Computed values

r²SCAN predicts that platinum diffusion by exchange with a vacancy in Ni2Si (No. 62) (substitutional on the Ni site, paired with a Ni vacancy, b < a < c setting) (remark: not checked against measurements; activation energies built on it missed their lab check) has a migration energy along [010] of 1.44 eV, an upper bound on E_m for in-plane migration in (100) of 1.51 eV, an upper bound on the migration barrier for three-dimensional diffusion of 1.79 eV and an E_saddle,max (solute hops) − E_min (solute–vacancy pair) of 1.12 eV.
r²SCAN gives a Ga atom (neighbours O at 1.81, 1.90, 1.92 and 2.03 Å; nearest metal Ga at 2.84 Å; 2.18 Å from the defect) at an O vacancy with one H 2.1 Å away (charge 0; as H on metal; the missing O was bonded to 2 Ga; the metals nearest to the vacant site are Ga at 1.2 Å, Ga at 2.2 Å, Ga at 3.2 Å, Ga at 3.5 Å and Ga at 3.5 Å) in amorphous-phase Ga2O3 (remark: not checked against measurements; a learned potential made the glass; this method's Ga and In couplings were 30 to 70% too small in two measured radicals; the isotropic part lacks core polarization; this form is never the stable one in HSE06) an isotropic average Tr(A)/3 of the ⁶⁹Ga hyperfine tensor of 215 MHz, a smallest-magnitude ⁶⁹Ga A-tensor principal value of 200 MHz, a ⁶⁹Ga hyperfine principal value (intermediate in magnitude) of 203 MHz and a principal ⁶⁹Ga hyperfine coupling constant of largest magnitude of 241 MHz.
RPBE ΔSCF on r²SCAN+rVV10 geometries gives a surface Ti atom (bonded to 5 N, and to Cl of the adsorbate; 0.1 Å below the adsorbate-free surface's top heavy atom; one of 3 alike) beside intact adsorbed SiMeCl3 on clean TiN(100) (coverage = 0.86/nm2) (remark: its lab check passed, but had no case like this; at best metastable, as a reacted form is lower) a ΔBE(Ti 2p3/2) vs. the substrate peak of 0.03 eV.
rev-vdW-DF2 predicts that the band of the Ge-Si stretch of SiH bonded to two Cl and Ge (one mode per cell) at the reacting site after the step SiH2Cl2(g) → SiHCl2* + H* (at the two atoms of one dimer (bare Ge and bare Ge)) on pristine Ge(001)(2×1) (cell area 2.6 nm²) (remark: not checked against measurements; the product may have lower forms) has an out-of-plane IR intensity per cell of 0.4 km/mol.
r²SCAN on r²SCAN+rVV10 geometries predicts that 2H-MoS2 (P63/mmc) with 6.25% of the S atoms replaced by I (2.3×10²¹ cm⁻³) (layered bulk crystal, periodic neutral dopants, pristine r2SCAN+rVV10 cell, no SOC) (remark: the same calculation in HSE06 missed its lab check; its carriers are neither clearly free nor bound) has a theoretical ΔE_g on doping (host-like band edges) of -0.220 eV.
transition-state theory on RPBE with r²SCAN+rVV10's prefactor predicts that an individual Ru adatom at the Re(0001) B-step with triangular microfacets (remark: the same calculation in r2SCAN+rVV10 missed its lab check on barriers; the prefactor is assumed, and may be tenfold off) has an exchange-mediated step-descent rate per path, 25 °C of 2.0 s⁻¹, an exchange-mediated step-descent rate per path, 100 °C of 590 s⁻¹, an exchange-mediated step-descent rate per path, 250 °C of 390000 s⁻¹ and an exchange-mediated step-descent rate per path, 400 °C of 1.4e+07 s⁻¹.
HSE06 on r²SCAN geometries gives an O atom (bonded to 3 In; 3.01 Å from the defect) at an O vacancy holding one H (charge -1; as H on metal; the missing O was bonded to 1 In and 2 Ga; nearest metals In at 1.7 Å, Ga at 1.9 Å, Ga at 2.4 Å, In at 3.2 Å and Ga at 3.4 Å) in a-InGaO (In:Ga = 2:1) (remark: such values missed their lab check; a learned potential made the glass; it may ionize in a larger cell; metals trap two of the electrons, and in HSE06 such forms are almost never as stable as charge +1) an oxygen-17 quadrupolar coupling C_Q of 6.01 MHz.
rev-vdW-DF2 predicts that the transition state for diffusion of C into the Al-terminated γ-TiAl(110) surface (indices of the four-atom cell, 1.5 C atoms/nm², between its most stable site on the surface and that up to 2.15 Å deep) has a maximal displacement magnitude among host atoms of 0.52 Å and an E_strain(host) of 1.27 eV.
LAK on r²SCAN geometries gives a Ga atom (neighbours O at 1.80, 1.83 and 1.89 Å; H at 1.65 Å; nearest metal Zn at 3.11 Å; 1.65 Å from the defect) at an O vacancy holding one H (charge -1; as H on metal; the missing O was bonded to 2 Ga and 2 Zn; nearest metals Ga at 1.7 Å, Zn at 2.1 Å, Ga at 2.3 Å, Zn at 2.4 Å and Zn at 2.8 Å) in a-GaZnO (Ga:Zn = 1:1) (remark: such values missed their lab check; a learned potential made the glass; it may ionize in a larger cell; metals trap two of the electrons) a C_Q(⁷¹Ga) of 18.0 MHz and a quadrupole asymmetry parameter η of 0.66.
G0W0@ωB97X-D3(BJ)//ωB97X-D3(BJ) gives gaseous Ru(CO)(PH3) (name: carbonyl(phosphine)ruthenium) (remark: not checked against measurements; a ground state's spin is unsure) an ionization energy of occupied level 7, counted from the highest, degenerate levels grouped of 11.5 eV, an ionization energy of occupied level 8, counted from the highest, degenerate levels grouped of 14.4 eV, an ionization energy of occupied level 9, counted from the highest, degenerate levels grouped of 14.4 eV, an ionization energy of occupied level 10, counted from the highest, degenerate levels grouped of 14.6 eV, an ionization energy of occupied level 11, counted from the highest, degenerate levels grouped of 14.7 eV and an ionization energy of occupied level 12, counted from the highest, degenerate levels grouped of 17.9 eV.
HSE predicts that P_In in InP (charge +1, spin 1/2, about C3v symmetry, nucleus: P with 4 P at 2.28 to 2.61 Å, part of the defect, 2.61 Å from the atom with the most spin) (remark: its structure isn't quite that of the measured centre) has a net spin within the atom's Voronoi cell of 0.154 electrons, a PAW-sphere s spin population of the atom of 0.104 electrons, a spin-up minus spin-down p occupation in the atom's PAW sphere of 0.037 electrons and a d-orbital spin population in the atom's PAW sphere of 0.001 electrons.
rev-vdW-DF2 gives N2H4 adsorbed on Mo(321) precovered with 1.2 PhEt per nm² (1.67 nm² cell, PhEt: ethylbenzene) (remark: this method missed its lab check on clean surfaces; the clean surface's cell may differ in width) a ΔΔE_ads vs. clean surface (positive = weaker binding) of 0.16 eV.